First-principles data

DFT (PBEsol) predicts that the Σ9 (110) twist grain boundary in bcc Mo (remark: the same calculation in r2SCAN missed its lab check) has a grain boundary energy of 1.167 J m-2. RPBE gives the asymmetric 48.2° grain boundary (5 -7 1)/(-1 -1 1) (Σ15) in fcc Ir (remark: not checked against measurements) a grain boundary energy of 1.55 J m-2. r2SCAN meta-GGA gives the Σ81 (778)[1-10] symmetric tilt grain boundary in bcc W (remark: this method missed its lab check) a grain boundary energy of 2.689 J m-2 and an area-normalized excess volume of 0.32 Å. RPBE predicts that the Σ93 (825)[11-2] symmetric tilt grain boundary in fcc Cu (remark: the same calculation in r2SCAN missed its lab check) has a grain boundary energy of 0.731 J m-2.